Simulation summary

crystal	space group	system	method	result	expt.
Ba3P2O2Se6	#164	-	DFT-r2SCAN	cell parameter a 7.271 Å; lattice parameter c 7.978 Å; mass density 4.454 g/cm^3; average nearest-neighbor distance ⟨dNN⟩ 2.136 Å; mean nearest-neighbour (NN) separation for phosphorus 1.513 Å	-
TiW2NbO8 (titanium tungsten niobium oxide)	#47	-	DFT-r2SCAN	cell parameter a 2.827 Å; cell length b 6.857 Å; lattice parameter c 6.919 Å	-
SrPdGe3 (strontium palladium germanide)	#42	-	DFT-r2SCAN	cell parameter a 6.337 Å; cell length b 6.335 Å; lattice parameter c 10.29 Å; mass density 6.625 g/cm^3; average nearest-neighbor distance ⟨dNN⟩ 2.671 Å; mean separation ⟨d⟩ between germanium and its 4 closest neighbors 2.621 Å	-
HfCs2BrI5	#107	substitutional Te on the Br site, 1/4 substitution	DFT-r2SCAN	cell parameter a 8.342 Å; lattice parameter c 11.57 Å; average nearest-neighbor distance at the doped site 2.799 Å; atomic volume change ΔΩ/Ω0 0.488 %	-
Cs2NiH4	I4/mmm	-	DFT-HSE06	cell parameter a 6.278 Å; lattice parameter c 8.337 Å; mass density 3.321 g/cm^3; average nearest-neighbor distance ⟨dNN⟩ 1.990 Å; shortest interatomic contact 1.538 Å	-
Cd4Hg3Te7	C2	-	DFT-r2SCAN	cell parameter a 6.568 Å; cell length b 45.88 Å; lattice parameter c 4.645 Å	-
AuSb4Te7	#164	substitutional Bi on the Sb site (site 2 of 2), 1/12 substitution	r²SCAN+D3(BJ)	cell parameter a 4.260 Å; lattice parameter c 23.72 Å; mean distance between the dopant and its 6 nearest neighbours 3.136 Å; atomic volume change ΔΩ/Ω0 0.572 %	-
Sr5Ta4O15 (strontium tantalum oxide)	#164	-	DFT-HSE06	cell parameter a 5.662 Å; lattice parameter c 11.56 Å; mass density 7.252 g/cm^3; average nearest-neighbor distance ⟨dNN⟩ 2.053 Å; mean separation ⟨d⟩ between tantalum and its 3 closest neighbors 1.895 Å	a = 5.67, c = 11.42 Å (Ba5Ta4O15 type)